Calculated properties

According to r2SCAN+rVV10, an IrF₃(01-12) (R-3c)/Ga₂O₃(01-12) (R-3c) stack has a work of interfacial separation of 1.75 J m⁻², a shortest interfacial contact distance of 1.85 angstrom and an interface dipole Δ of 2.44 eV. At the r2SCAN+rVV10 level, a CdS(10-10) (P6₃mc)/TaON(11-1) (P2₁/c) stack shows a work of interfacial separation of 0.820 J m⁻², a shortest interfacial contact distance of 2.32 angstrom and an interface dipole Δ of 0.251 eV. According to r2SCAN+rVV10, Fm-3m TiN(100) on P-421m BaTe3(001), fit 2 (remark: this method failed a lab check: work of separation) has a work of interfacial separation of 0.739 J m⁻². According to r2SCAN+rVV10, a Mg(0001) (P6₃/mmc)/Ti₅Se₄(100) (I4/m) stack, coincidence cell 4 has a work of interfacial separation of 0.581 J m⁻², a shortest interfacial contact distance of 2.57 angstrom and a work function of Mg minus that of Ti₅Se₄ of 0.383 eV. At the r2SCAN+rVV10 level, Pm-3m ScF3(110) on Fddd Ag2SO4(011) shows a work of interfacial separation of 0.939 J m⁻², a shortest interfacial contact distance of 2.12 angstrom and an interface dipole Δ of 2.52 eV. At the r2SCAN+rVV10 level, a GaP(111)B (F-43m)/AlP(111)A (F-43m) stack, coincidence cell 3 shows a work of interfacial separation of 2.76 J m⁻², a shortest interfacial contact distance of 2.36 angstrom and an interface dipole Δ of 0.513 eV. At the r2SCAN+rVV10 level, I4/mcm SrS2(100) on I-42d CuGaS2(101) shows a work of interfacial separation of 0.833 J m⁻², a shortest interfacial contact distance of 2.17 angstrom and an interface dipole Δ of -0.699 eV. At the r2SCAN+rVV10 level, P31c Si3N4(10-10) on P-4m2 AlGaAs2(112) [zincblende (110)] shows a work of interfacial separation of 2.00 J m⁻², a shortest interfacial contact distance of 1.86 angstrom and an interface dipole Δ of 1.68 eV. At the r2SCAN+rVV10 level, I4/mmm Sm2O2Te(101) on P63/mmc WSe2(0001) shows a work of interfacial separation of 0.494 J m⁻², a shortest interfacial contact distance of 3.12 angstrom and an interface dipole Δ of -1.57 eV. At the r2SCAN+rVV10 level, P4/mmm NbRu(101) on P63/mmc Mg(10-11) shows a work of interfacial separation of 2.65 J m⁻², a shortest interfacial contact distance of 2.59 angstrom and a work function of NbRu minus that of Mg of 0.668 eV. At the r2SCAN+rVV10 level, a Hf(10-10) (P6₃/mmc)/LaPb₃(100) (Pm-3m) stack shows a work of interfacial separation of 2.42 J m⁻², a shortest interfacial contact distance of 2.85 angstrom and a work function of Hf minus that of LaPb₃ of -0.176 eV. At the r2SCAN+rVV10 level, a GeSe(001) (Pnma)/CuI(110) (F-43m) stack shows a work of interfacial separation of 0.255 J m⁻², a shortest interfacial contact distance of 2.34 angstrom and an interface dipole Δ of -0.0800 eV.